At the DFT-PBE level, Hf2CN (space group C2) shows a density of states within about 0.4 eV of the Fermi level of 0.232 states/eV per atom.
At the revTPSS level, MnFe2Ni9 intermetallic (space group Cmmm) (+1.6% biaxial strain in the (001) plane) shows a density of states within about 0.4 eV of the Fermi level of 0.698 states/eV per atom, a spin polarisation near the Fermi level of -43.43 % and a largest spin moment on one atom of 3.406 μB.
According to revTPSS, Nb4AlC3 (niobium aluminum carbide) (space group P63/mmc) has a density of states within about 0.4 eV of the Fermi level of 0.290 states/eV per atom.
According to DFT-PBEsol, Co2NiRuSi8 (cobalt nickel ruthenium silicide) (space group Pmm2) has a density of states within about 0.4 eV of the Fermi level of 0.369 states/eV per atom.